Computed values

According to transition-state theory on optB88-vdW//r²SCAN+rVV10, (1,3-cyclohexadiene)(p-cymene)ruthenium adsorbed on a full inhibitor layer of bis(dimethylamino)dimethylsilane (bound by SiMe2(NMe2)2 + H* → SiC4H12N* + C2H7N; 2.1 per nm²), less one molecule per cell, on OH-terminated amorphous SiO₂ (4.1 OH nm⁻²) (1.45 nm² cell) (remark: not checked against measurements; one patch of a glass that a learned potential made; the reference layer relaxed to a lower form; the slab has a lower form; with estimated vibrations) has an Arrhenius E_des for intact molecular desorption at 250 °C of 1.18 eV, a log10 of the molecular desorption rate constant in s⁻¹ at 150 °C of 4.8, a log10 of the molecular desorption rate constant in s⁻¹ at 250 °C of 7.5 and a log10 of the molecular desorption rate constant in s⁻¹ at 350 °C of 9.3. According to rev-vdW-DF2, the Langmuir–Hinshelwood step N₂H₄* + F* → NH₂NH* + HF* on the (111) surface of Ir precovered with 11.6 F per nm² (1.03 nm² cell) has a d(N–H) at the transition state for the bond being cleaved of 2.01 Å, a H···F distance in the TS geometry (bond making) of 0.98 Å, a magnitude of the imaginary frequency at the transition state in the rigid-slab approximation of 421 cm-1, a net Bader charge of the adsorbate at the transition state of 0.21 e and a zero-point energy contribution to the forward activation barrier of -0.11 eV. At the r²SCAN + Boltzmann transport with electron-phonon scattering level, CsCl-type TlCa (Pm-3m) (remark: this method missed its lab check) shows an intrinsic (phonon-limited) resistivity ρ at 295 K of 15.9 μΩ·cm and an electron mean free path λ at 295 K, from the ρλ product and the phonon-limited resistivity of 7.38 nm. According to harmonic transition-state theory on r²SCAN+rVV10//rev-vdW-DF2, the dissociation of adsorbed CH₃C(CH)(CH₃)NH₂ into adsorbed CH₃C(C)(CH₃)NH₂ and H on Ru(0001) (remark: the same calculation in rev-vdW-DF2 missed its lab check on barriers) has a decadic logarithm of the forward rate coefficient in s⁻¹ at 200 °C of 11.5, a decadic logarithm of the forward rate coefficient in s⁻¹ at 300 °C of 11.8, a decadic logarithm of the forward rate coefficient in s⁻¹ at 400 °C of 12.0 and a log10(k_rev/s⁻¹) at 300 °C, per site at unit coverages of 5.7. At the B2GP-PLYP-D3(BJ)//ωB97X-D3(BJ) level, dissociative electron capture by gaseous InCl₂Br to give InClBr⁻ and atomic chlorine (remark: not checked against measurements) shows a thermodynamic threshold energy at 0 K of 0.24 eV. According to HSE06 hybrid DFT, CsCl-type PdLu (remark: not checked against measurements) has a combined area of the spin-up and spin-down Fermi surfaces of 36.4 Å⁻², a mean Fermi velocity vF of 10.0 ×10⁵ m/s and a density of states at the Fermi level of 0.459 states/(eV atom). According to ωB97M-V/C-PCM//B3LYP-D4 with no outer waters, the conversion of aqueous [Fe(H₃SiO₄)(H₂O)₅]²⁺ to [Fe(H₃SiO₄)₂(H₂O)₄]⁺ by uptake of H₃SiO₄⁻ and loss of H₂O (ligand, in any protonation state: silicate) (remark: the same calculation in ωB97M-V/SMD missed its lab check) has a decadic logarithm of the complexation constant at 25 °C of 24.6. At the HSE06 on r²SCAN+rVV10 geometries level, Pca2₁ HfO₂ with 3.12% Sr on cation sites, compensated by vacancies on 1.56% of O sites ((001) film at -1% biaxial strain, one quasi-random Hf31SrO63 cell, uniform polarization reversal with the polar and spacer layers swapping roles) (remark: not checked against measurements) shows a switching barrier Eb of 77.0 meV per formula unit. At the HSE06 on r²SCAN geometries level, an In atom (neighbours O at 2.09, 2.13, 2.18, 2.21, 2.26 and 2.34 Å; nearest metal Zn at 2.93 Å; 5.14 Å from the defect) at an O vacancy (charge +1; the missing O was bonded to 2 In and 1 Ga; nearest metals Ga at 1.3 Å, In at 1.9 Å, In at 2.7 Å, Ga at 3.3 Å and Zn at 3.6 Å) in low-density amorphous InGaZnO₄ (5.53 g/cm³) (remark: not checked against measurements; a learned potential made the glass; this method's Ga and In couplings were 30 to 70% too small in two measured radicals; the isotropic part lacks core polarization; this form is never the stable one in HSE06) shows a ¹¹⁵In isotropic hyperfine coupling constant of 54.3 MHz, a ¹¹⁵In A-tensor principal value (smallest by absolute value) of 52.6 MHz, a second-strongest principal hyperfine coupling to the indium-115 nucleus of 52.9 MHz and a ¹¹⁵In hyperfine coupling tensor principal component (largest in magnitude) of 57.4 MHz. According to B2GP-PLYP-D3(BJ)//ωB97X-D3(BJ), the gas-phase dissociative electron attachment e⁻ + HfCpH → HfCp⁻ + H (remark: not checked against measurements; a ground state's spin is unsure; a structure keeps a stray imaginary mode; spin-contaminated) has a thermodynamic threshold energy at 0 K of 2.74 eV. According to PBE0-D3(BJ)//ωB97X-D3(BJ), gas-phase ligand exchange between ZrF₄ and AlCl₃ to form ZrClF₃ and AlCl₂F (remark: not checked against measurements) has a reaction enthalpy ΔHr (298 K) of 0.4 kJ/mol. At the r²SCAN-D4/SMD//B3LYP-D4 with 12 explicit outer waters level, the aqueous equilibrium [CeF4(H2O)4]⁻ ⇌ [CeF4(OH)(H2O)]²⁻ + 2 H2O + H⁺ (remark: the same calculation in ωB97M-V/SMD missed its lab check; the method's mean absolute error on like measurements is 2.6 log units; Ce's f orbital was held fixed, which can move it by several kJ/mol) shows an acid dissociation constant (pKa) at 25 °C of 10.2.